Hg_{Si} in 4H-SiC (4H polytype, charge +1, spin 3/2, on the hexagonal site of Si, about C3v symmetry, nucleus: Si with 4 C at 1.86 to 1.88 Å, 1.86 Å from the atom with the most spin, mean of 3 alike, the lower in isotropic coupling's size of 2 such) was studied in HSE06 hybrid DFT (remark: the isotropic part lacks core polarization), where its smallest-magnitude principal value of the ²⁹Si hyperfine tensor equals 5.73 MHz, its intermediate-magnitude principal value of the ²⁹Si hyperfine tensor equals 6.35 MHz and its largest-magnitude principal value of the ²⁹Si hyperfine tensor equals 6.53 MHz. The Ga_{Si}–Cr_{i} pair in Si (charge +1, spin 2, about Cs symmetry, nucleus: Si with 3 Si at 2.35 to 2.38 Å, 1 Ga at 2.53 Å and 1 Cr at 2.66 Å, 2.66 Å from the atom with the most spin, mean of 2 alike) was studied in HSE06 hybrid DFT (remark: the isotropic part lacks core polarization), where its smallest-magnitude principal value of the ²⁹Si hyperfine tensor equals 3.90 MHz, its intermediate-magnitude principal value of the ²⁹Si hyperfine tensor equals 7.88 MHz and its largest-magnitude principal value of the ²⁹Si hyperfine tensor equals 12.8 MHz.